DFT results

Q: What does r2SCAN-D4//ωB97X-D3(BJ) give for dissociative electron attachment to gas-phase WFCl$_{3}$ yielding F⁻ and WCl$_{3}$ (remark: not checked against measurements)?
A: The thermodynamic threshold energy at 0 K is 1.96 eV.

Task: estimate the ωB97M-V//ωB97X-D3(BJ) result for the gas-phase dissociative electron attachment e⁻ + VO(OMe) → V(OMe)⁻ + O (remark: not checked against measurements).
Answer: thermodynamic threshold energy at 0 K 5.62 eV

Task: estimate the B2GP-PLYP-D3(BJ)//ωB97X-D3(BJ) result for the gas-phase electron-impact dissociative ionization e + HOCO → C(OH)⁺ + O + 2e (parent molecule: hydroxyformyl radical) (remark: not checked against measurements).
Answer: thermodynamic threshold energy at 0 K 14.58 eV

Q: What does CCSD(T)//ωB97X-D3(BJ) give for dissociative electron attachment to gas-phase TeI$_{3}$ yielding TeI$_{2}$⁻ + I (remark: not checked against measurements)?
A: The thermodynamic threshold energy at 0 K is -2.13 eV.

Task: estimate the ωB97M-V//ωB97X-D3(BJ) result for dissociative electron attachment to gas-phase TaHF$_{2}$ yielding F⁻ and TaHF (remark: not checked against measurements; a ground state's spin is unsure).
Answer: thermodynamic threshold energy at 0 K 3.60 eV

Task: estimate the PBE0-D3(BJ)//ωB97X-D3(BJ) result for the gas-phase ion-pair formation e⁻ + Si(NMe2)2(OEt) → Si(NMe2)(OEt)⁺ + NMe2⁻ + e⁻ (remark: not checked against measurements).
Answer: thermodynamic threshold energy at 0 K 9.31 eV

Q: What does CCSD(T)//ωB97X-D3(BJ) give for the dissociative (e,2e) reaction of gas-phase RuF2(OH) leading to neutral RuF(OH) and the F⁺ ion (remark: not checked against measurements)?
A: The thermodynamic threshold energy at 0 K is 20.81 eV.

Task: estimate the r2SCAN-D4//ωB97X-D3(BJ) result for the inelastic electron–Mn2(CO)10 collision yielding the cation Mn(CO)5⁺ and the anion Mn(CO)5⁻ in the gas phase (remark: not checked against measurements).
Answer: thermodynamic threshold energy at 0 K 6.81 eV

Task: estimate the ωB97M-V//ωB97X-D3(BJ) result for the gas-phase electron-impact dissociative ionization e + FeI(CO)$_{4}$ → Fe(CO)$_{4}$⁺ + I + 2e (remark: not checked against measurements; far from the other functionals; a ground state's spin is unsure).
Answer: thermodynamic threshold energy at 0 K 9.13 eV

Q: What does r2SCAN-D4//ωB97X-D3(BJ) give for the formation of the CoO⁺/OH⁻ ion pair in electron collisions with free CoO(OH) molecules (remark: not checked against measurements)?
A: The thermodynamic threshold energy at 0 K is 11.08 eV.

Task: estimate the B2GP-PLYP-D3(BJ)//ωB97X-D3(BJ) result for the gas-phase dissociative electron attachment e⁻ + SiMeCl2 → SiMeCl⁻ + Cl (remark: not checked against measurements).
Answer: thermodynamic threshold energy at 0 K 2.56 eV

Task: estimate the B2GP-PLYP-D3(BJ)//ωB97X-D3(BJ) result for dissociative electron attachment to gas-phase ScBr$_{2}$(NH$_{2}$) yielding ScBr(NH$_{2}$)⁻ + Br (remark: not checked against measurements).
Answer: thermodynamic threshold energy at 0 K 3.69 eV

Task: estimate the ωB97M-V//ωB97X-D3(BJ) result for the gas-phase dissociative ionization e⁻ + tfac → CH3C(O)CHCO + CF3⁺ + 2 e⁻ (parent molecule: the neutral radical of the trifluoroacetylacetonato ligand) (remark: not checked against measurements).
Answer: thermodynamic threshold energy at 0 K 10.13 eV

Q: What does PBE0-D3(BJ)//ωB97X-D3(BJ) give for the gas-phase ion-pair formation e⁻ + WCp2H2 → WCp2H⁺ + H⁻ + e⁻ (remark: not checked against measurements)?
A: The thermodynamic threshold energy at 0 K is 8.32 eV.

Q: What does r2SCAN-D4//ωB97X-D3(BJ) give for the gas-phase dissociative electron attachment e⁻ + GaClBr2 → GaClBr + Br⁻ (remark: not checked against measurements)?
A: The thermodynamic threshold energy at 0 K is 0.17 eV.

Task: estimate the B2GP-PLYP-D3(BJ)//ωB97X-D3(BJ) result for S⁻ formation via the gas-phase ion-pair process SbS + e → S⁻ + Sb⁺ + e (remark: not checked against measurements; an atom's spin-orbit lowering may be too small).
Answer: thermodynamic threshold energy at 0 K 10.19 eV

Q: What does B2GP-PLYP-D3(BJ)//ωB97X-D3(BJ) give for the gas-phase dissociative ionization e⁻ + SiCl3(OPh) → SiCl2(OPh) + Cl⁺ + 2 e⁻ (remark: not checked against measurements)?
A: The thermodynamic threshold energy at 0 K is 17.64 eV.

Task: estimate the r2SCAN-D4//ωB97X-D3(BJ) result for the gas-phase dissociative electron attachment e⁻ + RuHCl3 → RuHCl2 + Cl⁻ (remark: not checked against measurements; a ground state's spin is unsure).
Answer: thermodynamic threshold energy at 0 K -0.92 eV

Q: What does ωB97M-V//ωB97X-D3(BJ) give for the gas-phase electron-impact dissociative ionization SF$_{5}$Br + e⁻ → SF$_{4}$Br⁺ (weakly bound complex) + F + 2e⁻ (remark: not checked against measurements)?
A: The thermodynamic threshold energy at 0 K is 12.71 eV.

Q: What does PBE0-D3(BJ)//ωB97X-D3(BJ) give for the gas-phase dissociative ionization e⁻ + Ru(acac) → Ru⁺ + acac + 2 e⁻ (acac: acetylacetonato) (remark: not checked against measurements; a ground state's spin is unsure; an atom's spin-orbit lowering may be too small)?
A: The thermodynamic threshold energy at 0 K is 10.52 eV.

Q: What does B2GP-PLYP-D3(BJ)//ωB97X-D3(BJ) give for the gas-phase dissociative electron attachment e⁻ + ZnMe(OAc) → Zn(OAc) + CH3⁻ (remark: not checked against measurements)?
A: The thermodynamic threshold energy at 0 K is 3.12 eV.

Task: estimate the PBE0-D3(BJ)//ωB97X-D3(BJ) result for the gas-phase dissociative electron attachment e⁻ + IrCp(C2Me2)(CO) → Ir(C2Me2)(CO) + Cp⁻ (C2Me2: 2-butyne) (remark: not checked against measurements).
Answer: thermodynamic threshold energy at 0 K 2.00 eV

Task: estimate the ωB97M-V//ωB97X-D3(BJ) result for the gas-phase electron-impact dissociative ionization e + WF$_{3}$Cl$_{2}$ → WF$_{3}$Cl⁺ + Cl + 2e (remark: not checked against measurements).
Answer: thermodynamic threshold energy at 0 K 11.94 eV

Q: What does CCSD(T)//ωB97X-D3(BJ) give for the gas-phase electron-impact dissociative ionization e + SF$_{2}$Cl → SF$_{2}$⁺ + Cl + 2e (remark: not checked against measurements)?
A: The thermodynamic threshold energy at 0 K is 10.98 eV.